## tetragonal zirconia, Pt at the Zr position
HSE06 results
nearest-neighbor Pt-O distance (charge state +3): 1.91 Å
off-centre displacement of the Pt atom at charge +3: 0.31 Å
nearest-neighbor Pt-O distance (charge state 0): 1.97 Å
off-centre displacement of the Pt atom at charge 0: 0.42 Å
nearest-neighbor Pt-O distance (charge state -2): 1.96 Å
off-centre displacement of the Pt atom at charge -2: 1.13 Å